Calculations on InBiS₂ (#8) with rVV10 yield an atomic volume of 27.8 A^3/atom.